DFT results

VPtNi (space group Pmmm), -1.5% biaxial strain in the (001) plane
functional: PBEsol
distance from Ni to its farthest first-shell neighbor: 2.814 angstrom
(001) out-of-plane strain: 1.227 %

CdCu (space group P4mm)
functional: PBEsol
average volume per atom: 15.5 Å^3/atom

Mo<sub>6</sub>MnSe<sub>8</sub> (space group R-3)
functional: optB88-vdW
calculated energy band gap: 0.00 eV

MoSnS3Se (space group Pm)
functional: PBEsol
density of states within about 0.2 eV of the Fermi energy: 0.332 states/eV per atom